Simulation summary

Q: What does r2SCAN+U give for Mn₂FeWO₆(001) surface (P1) (Fe termination above 3 O, from the bulk band edges)?
A: The electron affinity χ is 3.1 eV.

Q: What does HSE06 give for the B_Si–Cuᵢ pair in Si?
A: The association energy (B_Si′ + Cuᵢ• → (B_Si–Cuᵢ)×, energy released on pairing) is 0.51 eV.

Q: What does r2SCAN+rVV10 with HSE06 band edges give for Co_Sn in CuAlSnSe₄ (I-4) (in the growth environment that most promotes this defect)?
A: The E_form (EF at midgap) is 1.18 eV.

Q: What does r²SCAN give for Ta₅N₆(10-12) surface (P6₃/mcm) (N termination above Ta, N and Ta)?
A: The half the trace of the surface stress tensor (tensile positive) is 0.8 N/m.

Q: What does r2SCAN+rVV10 give for the (001) surface of SrYAgSe3 (Cmcm) (ending in half a plane of SrAgSe over Se, from the bulk band edges)?
A: The valence band maximum below the vacuum level is 5.0 eV.

Task: estimate the DD-RSH-CAM result for In_Mg in Mg₂InPN₄ (Pmn2₁).
Answer: E(+1/0) - E_VBM 3.86 eV and E_CBM - E(+1/0) 0.05 eV

Q: What does r2SCAN+rVV10 give for the (101) surface of stibnite Sb2S3 (Pnma) (ending in S over S)?
A: The surface energy is 0.3 J/m2.

Task: estimate the r2SCAN+rVV10 with HSE06 band edges result for Al_Zn in Mg₃ZnSe₄ (P-43m) (in the growth environment that most promotes this defect).
Answer: E_form (EF at midgap) -0.43 eV

Q: What does r²SCAN give for Ba₄Bi₃O₁₀(001) surface (I4/mmm) (O termination above Ba)?
A: The surface energy is 0.7 J/m2.

Task: estimate the r²SCAN result for ScZrIn(10-10) surface (P6₃/mmc) (ScIn termination above 2 Zr).
Answer: Δz of surface In (positive away from the slab center) -0.07 Å and Δz of surface Sc (positive away from the slab center) 0.07 Å

Q: What does r²SCAN give for the (001) surface of HfNb5C4 (C2/m) (ending in Nb over Nb and C and, on the other side, ending in Nb over C and Nb)?
A: The average surface energy of the two slab faces is 2.91 J/m2 and the half the trace of the mean surface stress tensor (tensile positive) is 1.0 N/m.

Task: estimate the HSE06 result for In on Ga's site next to O on As's site in zinc-blende GaAs (F-43m).
Answer: association energy (p-type limit, EF = Ev, energy released on pairing) 0.30 eV, association energy (EF = Ev + Eg/2, energy released on pairing) 0.30 eV and association energy (neutral defects, energy released on pairing) 0.34 eV

Task: estimate the r²SCAN result for a dilute Hf solute in Nb (remark: it replaces Nb).
Answer: solution enthalpy referenced to the pure solute element 0.25 eV, solution energy E_sol at solute saturation 0.25 eV, volume change ΔV 3.7 Å³ per solute atom and maximum binding energy between the solute and a neighbouring vacancy 0.38 eV

Q: What does r2SCAN with HSE06 band edges give for V_Cu in chalcopyrite CuGaSe₂?
A: The E(0/-1) - E_VBM is 0.05 eV and the E_CBM - E(0/-1) is 1.30 eV.

Task: estimate the r²SCAN result for the (101) surface of RuZn3 (I4/mmm) (ending in half a plane of Zn over Zn, Zn and Ru).
Answer: E_vac − EF 4.0 eV

Q: What does r2SCAN with HSE06 band edges give for S on F's site in α-KHF2 (I4/mcm) (remark: further charges may be stable)?
A: The zero-phonon line energy E_ZPL for capture of a hole by the defect with charge -1 is 5.26 eV, the relaxation energy for hole capture in charge state -1 is 1.63 eV, the mean phonon energy Eph for capture of a hole by the -1 charge state is 82 meV, the lower limit on the Huang–Rhys factor for hole capture by a center of charge -1 is 19.9, the ΔEb (classical, nonradiative hole capture, q = -1) is 2.03 eV and the free-to-bound emission peak (radiative hole capture, initial q = -1) is 3.63 eV.

Task: estimate the r2SCAN with HSE06 band edges result for F_O in Ag₂GaAlO₄ (P-3m1) (2d site (1/3, 2/3, 0.08), chemical potentials fixed by the decomposition products).
Answer: ΔEf(q = +1) with the Fermi energy at the VBM -0.15 eV and ΔEf(q = 0) with the Fermi energy at the VBM 2.21 eV

Task: estimate the DD-RSH-CAM result for Mg_Al in Al₃O₃N (R-3m) (position 3a, x/a = 0, y/b = 0, z/c = 0) (remark: further charges may be stable).
Answer: E(0/-1) - E_VBM 1.73 eV and E_CBM - E(0/-1) 5.59 eV

Q: What does DD-RSH-CAM give for P_Si in La₄Si₂O₇Se₃ (I4₁/amd)?
A: The E(+1/-1) - E_VBM is 3.20 eV and the E_CBM - E(+1/-1) is 0.70 eV.

Task: estimate the r²SCAN result for Y₄Pd₃Ge(010) surface (Pmm2) (Y₂Pd₂ termination above Y₂PdGe).
Answer: E_vac − EF 3.4 eV

Task: estimate the r²SCAN result for Sr₃CaCu₄O₈(111) surface (Pmmm) (CuO termination above SrO, CuO and CaO, from the bulk band edges).
Answer: valence band maximum below the vacuum level 4.8 eV

Task: estimate the r2SCAN with HSE06 band edges result for Sc_Mg in MgSc₂S₄ thiospinel (in the growth environment that most promotes this defect).
Answer: E_form (EF at midgap) -0.17 eV

Q: What does r²SCAN give for Ti₂ON(100) surface (P4/mmm) (half a layer of TiO termination above TiN)?
A: The surface energy is 2.0 J/m2.

Q: What does DD-RSH-CAM give for Mg_In in YInF₆ (Fm-3m) (remark: further charges may be stable)?
A: The E(0/-1) - E_VBM is 5.02 eV and the E_CBM - E(0/-1) is 8.26 eV.

Task: estimate the r²SCAN result for a self-trapped hole in Hf₃SiO₈ (I-42m).
Answer: polaron binding energy 0.67 eV, level position above the VBM 1.85 eV, strain energy of the distorted lattice 1.18 eV and migration barrier 0.33 eV

Task: estimate the HSE06 result for X2-Y₂SiO₅(001) surface (C2/c) (Y termination above O and O, from the bulk band edges).
Answer: valence band maximum below the vacuum level 6.6 eV

Q: What does r²SCAN give for the (100) surface of NbPd6Au (P4/mmm) (ending in 4 Pd over NbPd2Au)?
A: The E_vac − EF is 4.8 eV.

Task: estimate the HSE06 result for a (100) slab of krauskopfite (BaSi₂O₄(OH)₂·2H₂O) (H termination above half a layer of O₂H₂ and OH, from the bulk band edges).
Answer: electron affinity χ 0.7 eV

Q: What does r2SCAN+rVV10 with HSE06 band edges give for F_Se in MgZnTeSe (R3m) (in the growth environment that most promotes this defect) (remark: further charges may be stable)?
A: The ΔEf(q = +1) with the Fermi energy at the VBM is 0.63 eV and the ΔEf(q = -1) with the Fermi energy at the VBM is 3.73 eV.

Q: What does r2SCAN+rVV10 give for K₃SmAs₂S₈(11-1) surface (C2/c) (half a layer of K termination above half a layer of K, half a layer of K and 3 S) (remark: 4f levels left out)?
A: The half the trace of the surface stress tensor (tensile positive) is 0.2 N/m.

Task: estimate the r2SCAN with HSE06 band edges result for Zn_Sn in Zn₂SnO₄ (Cmmm) (in the growth environment that most promotes this defect) (remark: further charges may be stable).
Answer: ΔEf(q = -1) with the Fermi energy at the VBM 3.76 eV and ΔEf(q = -2) with the Fermi energy at the VBM 5.33 eV

Task: estimate the r²SCAN result for La₂Au(001) surface (Pnma) (La termination above LaAu).
Answer: E_vac − EF 2.6 eV